Calculated properties

Within DFT-PBEsol, ORa2Rb2S2 (Cm) is found to have a mean high-frequency relative permittivity of 3.719 and a n_avg (long-wavelength limit, mean over directions) of 1.929.
Within DFT-PBEsol, scheelite gadolinium vanadate is found to have a calculated electronic band gap of 2.8 eV.
LiLuNiSn (F-43m) (+2% biaxial strain in the (001) plane, other dimensions held) was studied in DFT-r2SCAN (remark: without LO-TO splitting), where its ω_max(Γ) equals 366 cm^-1.
Cd3HgO6Zn2 (P1) was studied in MACE-MPA-0+D3(BJ) (machine-learned potential), where its formation energy per atom equals -1.1 eV per atom.
La2GaAl2Sn (Amm2) was studied in DFT-HSE06, where its calculated electronic band gap equals 0.0 eV.
K4Sb2Zn (R-3m) was studied in SCAN, where its calculated smallest direct gap equals 1.277 eV.
CoIrV (P6_3/mmc) was studied in mBEEF, where its electronic density of states near the Fermi level (within about 0.2 eV) equals 0.627 states/eV per atom.
CaN2Cl2 (C2/m) (+2.4% biaxial strain in the (001) plane) was studied in GW (G0W0@PBEsol), where its calculated electronic band gap equals 9.3 eV.
Within DD-r2SCANH, Ba2CaSrTe4 (P2/m) is found to have a calculated electronic band gap of 2.8 eV.
Within DFT-r2SCAN, Lu2O6TiZn (R-3) (remark: doubtful) is found to have an effective mass of electrons of 2.14 m0.
Within DFT-HSE06, La2Sn2Te (R-3m) is found to have a lowest zone-centre optic mode frequency (negative when imaginary) of 75.01 cm^-1.
Within PET-OMAD-S (machine-learned potential), Ba2IrCu (R3m) is found to have a volume per atom of 35 Å³/atom.